DFT results

r2SCAN-D4//ωB97X-D3(BJ) predicts that the GeH2Cl + H⁺ + 2e⁻ channel in the electron ionization of gas-phase GeH3Cl (remark: not checked against measurements) has a reaction threshold energy from thermochemistry at 0 K of 16.99 eV.
B2GP-PLYP-D3(BJ)//ωB97X-D3(BJ) predicts that the ZrF3(OH2) + F⁺ + 2e⁻ channel in the electron ionization of gas-phase ZrF4(OH2) (remark: not checked against measurements) has a reaction threshold energy from thermochemistry at 0 K of 24.10 eV.
B2GP-PLYP-D3(BJ)//ωB97X-D3(BJ) gives the gas-phase ion-pair dissociation e⁻ + SOCl → SO⁺ + Cl⁻ + e⁻ (remark: not checked against measurements) a reaction threshold energy from thermochemistry at 0 K of 9.02 eV.
ωB97M-V//ωB97X-D3(BJ) gives the gas-phase dissociative electron attachment e⁻ + Zr(NEtMe)4 → Zr(NEtMe)3⁻ + NEtMe (remark: not checked against measurements) a reaction threshold energy from thermochemistry at 0 K of 3.74 eV.
CCSD(T)//ωB97X-D3(BJ) gives the gas-phase dissociative electron attachment e⁻ + SnMe3F → SnMe3⁻ + F (remark: not checked against measurements) a reaction threshold energy from thermochemistry at 0 K of 3.76 eV.
ωB97M-V//ωB97X-D3(BJ) predicts that the gas-phase dissociative electron attachment e⁻ + n-C5H12 → CH3CH2CH2CH2CH2 + H⁻ (parent molecule: pentane) (remark: not checked against measurements) has a reaction threshold energy from thermochemistry at 0 K of 3.53 eV.
ωB97M-V//ωB97X-D3(BJ) gives the gas-phase dissociative ionization e⁻ + SnMe3(OCH2CF3) → SnMe3 + OCH2CF3⁺ (rearranged) + 2 e⁻ (remark: not checked against measurements) a reaction threshold energy from thermochemistry at 0 K of 11.55 eV.
B2GP-PLYP-D3(BJ)//ωB97X-D3(BJ) gives the gas-phase dissociative ionization e⁻ + NbO2(OH) → NbO(OH)⁺ + O + 2 e⁻ (remark: not checked against measurements) a reaction threshold energy from thermochemistry at 0 K of 14.14 eV.